Formula; System; Functional; Remark; Bader net atomic charge (NAC) of Ga [e]; Q_Bader(ligands, total) [e]; Outward movement of the Ga atom [Å]; Length of the shortest bond between Ga and a surface atom [Å]; no. of Ga-surface bonds left
5-coordinated surface site of GaF₃ (01-12); top Ga atom (originally bonded to 5 F) carrying 2 NH3, 2.01 nm^2 surface supercell; r2SCAN+rVV10; a state may be metastable; 2.10; 0.36; 0.28; 1.87; 4
fluorinated β-Ga2O3(010), with 11.6 F per nm²; top Ga atom (originally bonded to 3 F and 2 O) carrying 1 DME (DME = 1,2-dimethoxyethane), 1.37 nm² cell; r2SCAN+rVV10; the surface is metastable, as it has a lower form; 2.12; 0.19; 0.14; 1.88; 5